First-principles data

At the transition-state theory on HSE06-D3(BJ)//r²SCAN+rVV10 level, the reaction Ge-H* + SnCl4 → Ge-SnCl3* + HCl on Ge(100)-2×1:H, with a single H on every dimer atom (at a gas pressure of 10 Pa, in a 1.28 nm² simulation cell) (remark: r2SCAN+rVV10 missed its lab check on sticking probabilities; an approximate top, which may be no true saddle) shows a log10 of the rate constant from the adsorbed state in s⁻¹ at 250 °C of 2.3.
According to transition-state theory on optB88-vdW//r²SCAN+rVV10, the reaction [C5H14NSi]* + Ru(dmpd)2 → dmpd* + [C5H14NSi]Ru(dmpd)* (Ru(dmpd)2 = bis(2,4-dimethylpentadienyl)ruthenium) at a full inhibitor layer of (dimethylamino)trimethylsilane (bound by SiMe3(NMe2) → SiC5H14N* + ½ H2; 1.9 per nm²) on bare ruthenium(0001) (at a gas pressure of 10 Pa, in a 1.57 nm² simulation cell) (remark: not checked against measurements; from a constrained structure, not a true saddle; with estimated vibrations) has a log10 of the rate constant from the adsorbed state in s⁻¹ at 250 °C of -20.0.
According to transition-state theory on rev-vdW-DF2//r²SCAN+rVV10, the reaction HfCp2Me2 → HfC11H13* + CH3* (HfCp2Me2 = bis(cyclopentadienyl)dimethylhafnium) at a full inhibitor layer of aniline (bound by aniline → C6H6N* + ½ H2; 5.4 per nm²), less one molecule per cell, on bare copper(111) (at a gas pressure of 10 Pa, in a 1.48 nm² simulation cell) (remark: not checked against measurements; a surface atom is drawn up, over an unknown barrier; from a constrained structure, not a true saddle; with estimated vibrations) has a log10 of the rate constant from the adsorbed state in s⁻¹ at 250 °C of -31.8.
According to transition-state theory on rev-vdW-DF2//r²SCAN+rVV10, the reaction O-[C3H9Si]* + TiI4 → O-TiI3* + [C3H9Si]I at a full inhibitor layer of (dimethylamino)trimethylsilane (bound by SiMe3(NMe2) + H* → SiC3H9* + C2H7N; 2.8 per nm²) on amorphous SiO2 with 4.1 OH per nm² (1.45 nm² cell, gas at 10 Pa) (remark: not checked against measurements; one patch of a glass that a learned potential made; the slab has a lower form; with estimated vibrations) has a log10 of the rate constant from the adsorbed state in s⁻¹ at 400 °C of -6.5.
According to transition-state theory on optB88-vdW//r²SCAN+rVV10, the reaction HfI4 → HfI3* + I* at a full inhibitor layer of (dimethylamino)trimethylsilane (bound by SiMe3(NMe2) → SiC5H14N* + ½ H2; 2.0 per nm²) on bare tungsten(110) (at a gas pressure of 10 Pa, in a 1.48 nm² simulation cell) (remark: not checked against measurements; from a constrained structure, not a true saddle; the inhibitors move aside, over an unknown barrier; the rate leaves out the wait in a deeper state, so may be far too fast; the top may be a constrained point on the way into the layer; with estimated vibrations) has a log10 of the rate constant from the adsorbed state in s⁻¹ at 250 °C of 11.2.
At the transition-state theory on ωB97M-V//r²SCAN+rVV10 level, the reaction MoOCl3* + H2 → MoHCl3(OH)* on amorphous TiO2 with 4.1 OH per square nanometre, following O-H* + MoOCl4 → O-MoOCl3* + HCl (at a gas pressure of 10 Pa, in a 1.46 nm² simulation cell) (remark: not checked against measurements; one patch of a glass that a learned potential made; with estimated vibrations) shows a log10 of the rate constant from the adsorbed state in s⁻¹ at 250 °C of -7.1.
According to transition-state theory on HSE06-D3(BJ)//r²SCAN+rVV10, the reaction Si-H* + Hf(MeCp)2Me(OMe) → Si-Me* + HfH(MeCp)2(OMe) (Hf(MeCp)2Me(OMe) = methoxo(methyl)bis(methylcyclopentadienyl)hafnium) on Si(110), with one H on each top Si atom (1.25 nm² cell, gas at 10 Pa) (remark: r2SCAN+rVV10 missed its lab check on sticking probabilities; with estimated vibrations) has a log10 of the rate constant from the adsorbed state in s⁻¹ at 250 °C of -7.2.
At the transition-state theory on HSE06-D3(BJ)//r²SCAN+rVV10 level, the reaction Ru(tmm)(CO)2* + H2 → RuH(CO)2(tmm·H)* (and then RuC6H8O2 leaves to the gas) on amorphous HfO2 with 6.7 OH per nm², carrying the product of Ru(tmm)(CO)3 → Ru(tmm)(CO)2* + CO (1.19 nm² cell, gas at 10 Pa) (remark: not checked against measurements; one patch of a glass that a learned potential made) shows a log10 of the rate constant from the adsorbed state in s⁻¹ at 250 °C of 4.7.
According to transition-state theory on optB88-vdW//r²SCAN+rVV10, the reaction N-H* + Ru(EtCp)2 → N-Ru(EtCp)* + EtCpH (Ru(EtCp)2 = bis(ethylcyclopentadienyl)ruthenium) at a full inhibitor layer of 1,2-ethanedithiol (bound by ethanedithiol + NH2* → C2H5S2* + NH3; 3.4 per nm²), less one molecule per cell, on amorphous Si3N4, surface groups: 4.3 NH2/nm² + 4.3 NH/nm² (at a gas pressure of 10 Pa, in a 1.16 nm² simulation cell) (remark: not checked against measurements; a lower path may exist; an unconfirmed saddle; its edge-sharing tetrahedra may be unusually reactive; one patch of a glass that a learned potential made; the reference layer relaxed to a lower form; the slab has a lower form; with estimated vibrations) has a log10 of the rate constant from the adsorbed state in s⁻¹ at 250 °C of -13.3.
At the transition-state theory on optB88-vdW//r²SCAN+rVV10 level, the reaction [C4H9S]* + TiI4 → I* + [C4H9S]TiI3 at a full inhibitor layer of butanethiol (bound by BuSH → C4H9S* + ½ H2; 5.6 per nm²) on clean (100) surface of TiN (at a gas pressure of 10 Pa, in a 1.78 nm² simulation cell) (remark: not checked against measurements; from a constrained structure, not a true saddle; its electronic state is in doubt; the reference layer relaxed to a lower form; the top may be a constrained point on the way into the layer; with estimated vibrations) shows a log10 of the rate constant from the adsorbed state in s⁻¹ at 400 °C of -17.6.
At the transition-state theory on HSE06-D3(BJ)//r²SCAN+rVV10 level, the reaction O-[C3H9Si]* + ZnEt2 → O-ZnEt* + [C3H9Si]Et (ZnEt2 = diethylzinc) at a full inhibitor layer of (dimethylamino)trimethylsilane (bound by SiMe3(NMe2) + H* → SiC3H9* + C2H7N; 2.7 per nm²), less one molecule per cell, on amorphous Al2O3 with 7.2 OH per nm² (1.11 nm² cell, gas at 10 Pa) (remark: not checked against measurements; one patch of a glass that a learned potential made; the slab has a lower form; with estimated vibrations) shows a log10 of the rate constant from the adsorbed state in s⁻¹ at 250 °C of -10.8.
According to transition-state theory on rev-vdW-DF2//r²SCAN+rVV10, the reaction MoF6 → MoF4* + F* + F* at a full inhibitor layer of 3-hexyne (bound by hexyne → C6H9* + ½ H2; 3.3 per nm²) on bare Mo(110) (1.54 nm² cell, gas at 10 Pa) (remark: not checked against measurements; from a constrained structure, not a true saddle; the adsorbed precursor is ionized, so this holds only at about one per cell; the inhibitors move aside, over an unknown barrier; the top is only an upper limit; the top may be a constrained point on the way into the layer; with estimated vibrations) has a log10 of the rate constant from the adsorbed state in s⁻¹ at 400 °C of 1.3.